Computed values

- YCrB4 (Cmmm), no spin: DFT-r2SCAN incompressibility 218 GPa
- trigonal NiRhSe2 (P-3m1, #164): DFT-r2SCAN incompressibility 118 GPa
- cubic CrIr3 (Pm-3m, #221): DFT-PBE incompressibility 311 GPa
- tetragonal Mg4ZnO5 (I4/m, #87), spin-restricted: DFT-r2SCAN incompressibility 172 GPa
- delta-titanium nitride: DFT-PBE incompressibility 279 GPa; vs experiment: bulk modulus = 292 GPa
- orthorhombic NaB3CN2 (Cmcm, #63): DFT-r2SCAN incompressibility 110 GPa
- Ge3O4F4 (P21): r2SCAN+rVV10 incompressibility 47 GPa
- tetragonal TiCo2Ni (P4/mmm, #123): DFT-r2SCAN incompressibility 192 GPa
- Nb6AuCd (R-3m), no spin: DFT-r2SCAN incompressibility 171 GPa
- cubic HfRh3B (Pm-3m, #221): DFT-r2SCAN incompressibility 243 GPa
- hexagonal Mg7Bi (P-6m2, #187): DFT-PBE incompressibility 38 GPa
- monoclinic AgHgAuS2 (P21, #4): DFT-r2SCAN incompressibility 58 GPa